DFT results

| compound | system | functional | remark | ΔE_seg for the most stable segregation site, bulk Ru substitutional reference (negative = attractive) [eV] |
|---|---|---|---|---|
| hcp Ru (11-24)[1-100] symmetric tilt grain boundary containing Mg | area per solute atom of 0.65 nm² | DFT (PBEsol) | the same calculation in r2SCAN missed its lab check | -1.09 |